First-principles data

[r2SCAN+U] RuMnLi3O6 (C2): 300 K effective density of valence-band states NV = 2.1e+20 per cm³, valence-band separation Ev1 − Ev2 within the VBM spin channel = 0.11 eV, energy offset to the valence-band maximum of the other spin channel = 0.73 eV